Simulation summary

r2SCAN+U predicts that K2BaUF8 (I-4m2) has a calculated band gap of 1.9 eV.
HSE06 gives monoclinic Cs3ScNp2S6 (C2/m) a calculated band gap of 1.4 eV.
HSE06 predicts that SnReF6 (Fm-3m) has a calculated band gap of 4.1 eV.
r2SCAN+U+rVV10 predicts that trigonal PbV2Cl6 (P-31m) has a calculated band gap of 2.6 eV.